Simulation summary

| Compound | System | Method | Remark | Bader charge on Nb in the ground state [e] |
|---|---|---|---|---|
| hydroxylated α-Al2O3(0001) slab carrying 15.3 bridging OH groups per square nanometer of surface | Nb atom (bonded to 5 Cl, and to O of the surface) of intact adsorbed NbCl5, surface coverage 0.73 nm⁻² | r2SCAN on r2SCAN+rVV10 geometries | a bond of the surface opens | 2.51 |